At the r2SCAN+D3(BJ)+SOC level, a nanosheet of WSSe (remark: doubtful) shows an E_vac − E_VBM of 4.99 eV.
At the LDA level, a nanosheet of SnS2 (two layers, turned 180°, S over S) shows an E_vac − E_VBM of 6.91 eV.